r²SCAN + transition-state theory with r²SCAN vibrations predicts that Cu3Al (space group Pmmn) (0.2 at.% excess Al, with the a axis shorter than b) (remark: this method missed its lab check on diffusion in compounds; leaves out a mechanism that could be faster; a lower path may exist) has an Ea(Df.u., ∥ c, 300 °C) for net transport of whole formula units, non-tracer of 1.80 eV, a lg(D∥c/(cm²/s)) for net, non-tracer transport of complete formula units, T = 100 °C of -28.1, a lg(D∥c/(cm²/s)) for net, non-tracer transport of complete formula units, T = 300 °C of -19.6, a lg(D∥c/(cm²/s)) for net, non-tracer transport of complete formula units, T = 400 °C of -17.2, a D0,c(formula unit), net transport, not tracer of 0.0002 cm²/s and a pressure-derived activation volume Va of the formula-unit mass-transport diffusivity (non-tracer), along [001] of 0.84 atomic volumes.

r²SCAN+rVV10 predicts that the reaction Ru(chd)(CO)3 → Ru(chd)(CO)2* + CO (Ru(chd)(CO)3 = tricarbonyl(1,3-cyclohexadiene)ruthenium) on hydroxylated m-ZrO2(-111) with 4.5 bridging OH/nm² (1.33 nm² surface unit cell) has a dTS(Ru–O) of the bond formed in the reaction of 2.54 Å, a Ru–C separation at the saddle point for the bond that breaks of 2.48 Å, a minimum possible magnitude of the transition state's imaginary frequency of 122 cm⁻¹ and a ZPE correction to ETS (reference: separated reactants) of -0.02 eV.

r²SCAN+rVV10//rev-vdW-DF2 gives N,N'-dimethylacetamidinate (Me-amd) dissociation Al(Me-amd)(C2H5)2* → Al(C2H5)2* + Me-amd* on Al/Rh-terminated RhAl(110) (Me-amd: N,N'-dimethylacetamidinate) (remark: the same calculation in rev-vdW-DF2 missed its lab check; only an estimate, as no saddle converged) a reaction barrier measured from the adsorbed reactant of 0.13 eV and a transition-state energy relative to the gas-phase reactant of -1.92 eV.

r²SCAN+rVV10//rev-vdW-DF2 predicts that RhCp(CO)2 adsorbed on Rh(111) precovered with 5.1 O per nm² (1.57 nm² surface supercell) (remark: the same calculation in rev-vdW-DF2 missed its lab check on clean surfaces; it may split as it lands; the slab's lower magnetic state isn't used) has a change in adsorbate binding energy from the clean surface (positive = weakened, negative = strengthened) of 0.43 eV.